Simulation summary

* gallium nitride, point defect V_N, charge +2, spin 1/2, about C3v symmetry, nucleus: N with 4 Ga at 1.89 to 1.98 Å, 1.89 Å from the atom with the most spin, mean of 6 alike: r²SCAN on HSE06 geometries (remark: this charge is never the stable one; in a test radical the isotropic part was over 25% off the all-electron value) isotropic ¹⁴N hyperfine coupling a 4.47 MHz, axial ¹⁴N hyperfine coupling b (A∥ = a + 2b) 1.41 MHz
* β-Si3N4 in P63/m, interstitial Fe, charge 0, spin 1, about S6 symmetry, nucleus: N with 3 Si at 1.73 Å, 3.3 Å from the atom with the most spin, mean of 6 alike: PBEsol on HSE06 geometries isotropic ¹⁴N hyperfine coupling a -1.72 MHz, axial ¹⁴N hyperfine coupling b (A∥ = a + 2b) 0.13 MHz, quadrupole coupling eQVzz/h of ¹⁴N -2.19 MHz, net spin on the atom (in its Voronoi cell) -0.011 electrons